[DFT (r2SCAN)] PdSi (Pnma, orthorhombic), freestanding [001]-oriented nanowire, 0.61 nm in diameter,, 12 atoms/cell, cell formula Pd6Si6 (remark: not checked against measurements): excess energy over the bulk crystal (0 K) = 0.997 eV/atom, excess energy per nominal surface area (0 K) = 1.64 J/m²